Simulation summary

C₄H₅N₃O₂ (P1), at 6 GPa
functional: PBEsol+D3(BJ)
electron effective mass: 1.99 m_e

Be₂BO₃H (R3̄c), -1.5% biaxial strain in the (0001) plane
functional: DFT-PBEsol
electron effective mass: 1.42 m_e

hexagonal lanthanum oxide, +2% uniaxial strain along [11-20], other dimensions held
functional: LAK
electron effective mass: 1.28 m_e

C4H9NO4Se (Pc), -0.8% biaxial strain in the (001) plane
functional: rVV10
remark: doubtful
electron effective mass: 1.93 m_e

LiAgAlInS₄ (I4̄), +2.25% shear strain between [001] and [100]
functional: AM05
electron effective mass: 0.28 m_e

MgZnO₂ (Cm), -0.8% biaxial strain in the (001) plane
functional: PBEsol+D3
electron effective mass: 0.26 m_e

SnGeSc₄Te₈ (R3m)
functional: DFT-PBEsol
electron effective mass: 0.77 m_e

HgZn₃Se₄ (I4̄2m)
functional: WC
electron effective mass: 0.05 m_e

YScGaN₃ (Imm2), at 5 GPa
functional: DFT (r2SCAN)
electron effective mass: 0.38 m_e

Ba₂MnP₂O₈ (C2/m), -1.6% biaxial strain in the (001) plane
functional: DFT-PBEsol
electron effective mass: 1.77 m_e

As2SSe2 (R-3m), +2.4% uniaxial strain along [11-20], other dimensions held
functional: HSE06+D3
electron effective mass: 0.15 m_e

LiAgHgSiTe4 (Pc)
functional: DFT (r2SCAN)
electron effective mass: 0.14 m_e

AlAsSe (P2₁/m)
functional: DFT (LDA)
electron effective mass: 0.27 m_e

BaPbHf₂O₆ (Fm3̄m)
functional: r2SCAN+rVV10
electron effective mass: 0.38 m_e

Y₆WS₁₂ (R3̄)
functional: DFT (r2SCAN)
electron effective mass: 0.90 m_e

La2C2P4ClF (Pm)
functional: N12
remark: doubtful: the gap is so narrow that the bands may be inverted
electron effective mass: 0.68 m_e

CdI₃ (C2)
functional: DFT-PBEsol
remark: doubtful
electron effective mass: 0.68 m_e

Mg₃GaN₃ (P6₃/mmc)
functional: DFT-PBEsol
remark: doubtful: the gap is so narrow that the bands may be inverted
electron effective mass: 0.13 m_e

Si2HCl5 (P21/c), +3.6% uniaxial strain along [001], other dimensions held
functional: r2SCAN+D3(BJ)
remark: doubtful
electron effective mass: 2.27 m_e

C₉H₇P₃ (P1̄)
functional: r2SCAN+D3(BJ)
remark: doubtful: the cell isn't fully relaxed
electron effective mass: 1.62 m_e

Ti3Si2GeN8 (Cm), at 10 GPa
functional: hybrid DFT (HSE06)
electron effective mass: 0.93 m_e

GaB₂N₂As (Fmm2)
functional: LAK
electron effective mass: 0.35 m_e

BaCaAg2Te2F2 (P4mm)
functional: DFT (r2SCAN)
electron effective mass: 0.27 m_e

KNaMnH₆ (P4/nmm)
functional: AM05
electron effective mass: 2.17 m_e